Simulation summary

Compound	Symmetry	System	Theory	Remark	Result
sinoite (Si2N2O)	-	substitutional Al on the Si site adjacent to a H interstitial defect, charge +1, spin 1/2, about C1 symmetry, nucleus: Si with 1 O at 1.60 Å and 3 N at 1.70 to 1.77 Å, 1.77 Å from the atom with the most spin	r²SCAN on HSE06 geometries	-	local spin population from Voronoi analysis -0.010 electrons
rearranged form of fluorinated β-Ga2O3(010), with terminal F and bridging F, after replacing 2.9 O per nm² by 2 F each	-	reaction O(surface) + 2 HF(g) → 2 F(surface) + H2O(g), 1.37 nm² cell	HSE06//r²SCAN+rVV10	not checked against measurements; a rebuilt layer, which a real surface needn't reach	average reaction energy from zero to this coverage -0.84 eV; ΔE_r averaged over the coverage interval starting at 2.2 nm⁻² and ending at this coverage -1.01 eV
gas-phase dissociation TaCl3(NMe2)⁻ → TaCl2(NMe2)⁻ + Cl	-	-	ωB97M-V//ωB97X-D3(BJ)	not checked against measurements; a ground state's spin is unsure; spin-contaminated	ΔE of dissociation at 0 K 4.87 eV
phosphosilicate glass with one P to eight Si (modelled as Si32P4O74)	-	reaction Si-O + NH3 → Si-NH2 + H-O of one molecule with one Si-O bond, at one 1.6 Å bond picked as typical, with the attacked Si bonded to 4 O, and the leaving O to 2 Si at an angle of 161° to the bond	PBE0-D3(BJ) on r²SCAN+rVV10 geometries	the same calculation in r2SCAN+rVV10 missed its lab check on reaction energies; the glass is a bond-switching model; other bonds change too; the attacked bond doesn't fully break	reaction energy ΔE referenced to the isolated molecule and the bare glass, negative if favorable 0.72 eV
aqueous cleavage of the Si-O bond of Si(OH)2-O in the ring Si(OH)2O(Si(OH)2O) (a cluster model of strained SiO2) by HF with H3O⁺	-	1 M pre-complexed etchant, +3 explicit H2O, associative route	ωB97M-V/C-PCM//B3LYP-D4	this method missed its lab check; the change with temperature is unreliable	log10(k_Eyring/s⁻¹) per bond at 80 °C with 1 mol/L pre-associated etchant 6.7
gaseous BeF2	-	name: beryllium difluoride	binary-encounter-Bethe (BEB) theory on Hartree-Fock orbitals with an ωB97M-V threshold	not checked against measurements; its ionization threshold is unsure	total cross section for ionization by electron impact at 20 eV 0.391 Å²; total cross section for ionization by electron impact at 30 eV 1.50 Å²; total cross section for ionization by electron impact at 50 eV 2.69 Å²; total cross section for ionization by electron impact at 70 eV 3.21 Å²; total cross section for ionization by electron impact at 100 eV 3.47 Å²; total cross section for ionization by electron impact at 200 eV 3.21 Å²
a-SiO2 with an OH site density of 4.1 sites/nm²	-	Mo(CO)6 adsorbed on a full inhibitor layer of 2,2,6,6-tetramethyl-3,5-heptanedione (enol) (bound by Hthd + OH* → C11H19O2* + H2O; 1.4 per nm²), surface cell area 1.45 nm²	r²SCAN+rVV10	one patch of a glass that a learned potential made; the reference layer relaxed to a lower form; the slab has a lower form	closest O···Si contact, O of the molecule to Si of the surface 3.32 Å; precursor Mo height above the top non-hydrogen atom of the undisturbed layer -0.3 Å; Q_Bader(adsorbate) -0.04 e
aqueous GeH2(OH)-GeH3	-	before any attack on the bond shown by the dash	ωB97M-V/SMD//B3LYP-D4	-	Wiberg index of the scissile Ge–Ge bond to the leaving group 0.96; IAO charge on the central Ge atom 0.71 e; q_IAO(leaving Ge) 0.25 e; HOMO energy level (E_HOMO) -9.608 eV; lowest unoccupied MO energy (orbital may be spatially diffuse) 1.107 eV
a-InGaZnO4 (cooling rate 3 K/ps)	-	In atom (with a share of the trapped electrons; neighbours O at 2.14, 2.29 and 2.37 Å; H at 2.16 Å; nearest metal In at 2.96 Å; 1.62 Å from the defect) at an O vacancy holding one H (charge -1; as H on metal; the missing O was bonded to 3 In; nearest metals In at 1.6 Å, In at 2.1 Å, In at 2.2 Å, Ga at 2.9 Å and Ga at 3.5 Å)	LAK ΔSCF on r²SCAN geometries	not checked against measurements; a learned potential made the glass; metals trap two of the electrons, and in HSE06 such forms are almost never as stable as charge +1; without the cell's charged background, about 0.2 eV higher per unit of positive charge	In 3d chemical shift in binding energy, referenced to the average of all In sites in the defect-free film -0.35 eV
W	Pm-3n	F migration by the interstitial mechanism, under 1 bar each of HF and H2, as if the solution stayed dilute and no compound formed	RPBE + harmonic transition-state theory on rescaled r²SCAN geometries and vibrations	not checked against measurements	base-10 logarithm of the permeability in atoms per meter per second at 100 °C -59.5; base-10 logarithm of the permeability in atoms per meter per second at 400 °C -25.3; base-10 logarithm of the permeability in atoms per meter per second at 800 °C -9.4
HfO2	Pca2_1	migration of the C interstitial, path: the lowest for long-range travel along one line, charge -2	HSE06	not checked against measurements	diffusion energy barrier 1.05 eV
gaseous CaCl2⁺	-	doublet, cation of: calcium dichloride	ωB97X-D3(BJ)	-	harmonic frequency 1 of 3 (lowest to highest) 230 cm⁻¹; harmonic frequency 2 of 3 (lowest to highest) 269 cm⁻¹; harmonic frequency 3 of 3 (lowest to highest) 394 cm⁻¹